Zr2BrCl [R3m, no. 160], temperature: 300, doping: 20 | scattering in proportion to the density of states in r2SCAN with spin-orbit coupling | thermoelectric power for 10²⁰ electrons/cm³ at 300 K assuming a relaxation time inversely proportional to the density of states: 88 μV/K | S (p = 10²⁰ cm⁻³, T = 300 K, τ⁻¹ ∝ DOS): 83 μV/K
BaPb4S5 [I4/m, no. 87] | r2SCAN+rVV10 | calculated energy gap: 1.49 eV
Ga6S7 [P3m1] | r²SCAN | density ρ: 3.74 g/cm3 | atomisation energy per atom: 3.66 eV/atom
La3BN3F3 [P63/m, no. 176], temperature: 300 | Boltzmann equation in PET-MAD, on a structure that the potential relaxed and DFT didn't | mean lattice thermal conductivity κL at 300 K (BTE, machine learning potential): 4.19 W/m-K | lattice thermal conductivity along the most conductive direction at 300 K from the Boltzmann transport equation with a machine-learned potential: 6.39 W/m-K | smallest principal value of the MLIP-based BTE lattice thermal conductivity tensor at 300 K: 3.09 W/m-K | κL,max/κL,min at 300 K (MLIP, BTE): 2.07 | MLIP-BTE average κ_lat at 300 K with no isotope scattering: 4.22 W/m-K | average phonon linewidth-to-frequency ratio at 300 K from the Boltzmann transport equation with a machine-learned interatomic potential: 1.6 %
CsAlH4 [Pnma, no. 62] | r2SCAN+rVV10 | ΔHf: -0.30 eV/atom; vs measured: CsAlH4 (phase not stated): formation enthalpy -165 kJ/mol (298 K)
BaCu [P63/mmc, no. 194], compare: mixture | LDA | V0 (LDA): 31.69 Å³ per atom | E_f (LDA): -0.033 eV/atom
LuCl3 [P63/mmc, no. 194] | r2SCAN+D4 | ΔHf: -2.50 eV/atom; vs measured: LuCl3 (C2/m): formation enthalpy -226 kcal/mol (298 K, critical evaluation of experiments)
PtGa2HfSe6 [P3m1, no. 156], temperature: 300 | Boltzmann equation in PET-MAD, on a structure that the potential relaxed and DFT didn't | mean lattice thermal conductivity κL at 300 K (BTE, machine learning potential): 12.50 W/m-K | lattice thermal conductivity along the most conductive direction at 300 K from the Boltzmann transport equation with a machine-learned potential: 18.60 W/m-K | smallest principal value of the MLIP-based BTE lattice thermal conductivity tensor at 300 K: 0.31 W/m-K | κL,max/κL,min at 300 K (MLIP, BTE): 60.63 | MLIP-BTE average κ_lat at 300 K with no isotope scattering: 13.02 W/m-K | average phonon linewidth-to-frequency ratio at 300 K from the Boltzmann transport equation with a machine-learned interatomic potential: 1.3 %
Cs2Sn2IBr5 [P4/mbm, no. 127] | r2SCAN+rVV10 | ΔHf: -1.30 eV/atom
β-LiPb [Pm-3m, no. 221] | r²SCAN | modulus of rigidity: 11 GPa | modulus of elasticity in tension: 29 GPa
YbAgPb [P-62m] | r²SCAN | density ρ: 10.78 g/cm3 | energy relative to the most stable decomposition products: 41 meV per atom | atomisation energy per atom: 2.99 eV/atom | DOS at the Fermi level: 1.06 per eV per atom
PbAu2(CN)4 [I4/mmm, no. 139] | r2SCAN+rVV10 | static dielectric constant: 38.0